DFT results

Crystal	Symmetry	System	Theory	Result	lab value
wurtzite magnesium oxide	-	uniaxially strained by -2.4% along [1-100], zero transverse strain	DFT (PBEsol)	lowest optical phonon frequency at Γ (imaginary shown as negative) 183.1 1/cm	-
omega-phase titanium	-	biaxially strained by +3% in the (10-10) plane, cell otherwise fixed	PET-OMAD-S (machine-learned potential)	lowest optical phonon frequency at Γ (imaginary shown as negative) 111.4 1/cm	-
zinc-blende cadmium sulphide	F-43m, cubic	biaxially strained by +1.5% in the (111) plane, cell otherwise fixed	DFT (PBE)	lowest optical phonon frequency at Γ (imaginary shown as negative) 203.2 1/cm	-
Ga3P2As	P3m1, trigonal	under uniaxial strain of +1.5% in the [0001] direction	PET-OMat-S (machine-learned potential)	lowest optical phonon frequency at Γ (imaginary shown as negative) 61.84 1/cm	-
PZO	Amm2, orthorhombic	under uniaxial strain of +1.5% in the [010] direction	PET-OMat-S (machine-learned potential)	lowest optical phonon frequency at Γ (imaginary shown as negative) -68.06 1/cm	-
cotunnite (PbCl2)	Pnma	+1.6% uniaxial strain along [100]	DFT (PBEsol)	lowest optical phonon frequency at Γ (imaginary shown as negative) 22.12 1/cm; direction-averaged optical dielectric constant 5.157; zero-frequency electronic refractive index (directional average) 2.271	unstrained PbCl2 (Pnma): electronic permittivity 4.5 (square of refractive index); unstrained PbCl2 (cotunnite, Pnma): refractive index 2.2 (at 589 nm)
HfSiC2	R3m, rhombohedral	-	DFT (PBE)	lowest optical phonon frequency at Γ (imaginary shown as negative) 134.3 1/cm	-
Ni2SiAl	P4/mmm	-	MACE-MPA-0 (machine-learned potential)	lowest optical phonon frequency at Γ (imaginary shown as negative) 119.5 1/cm	-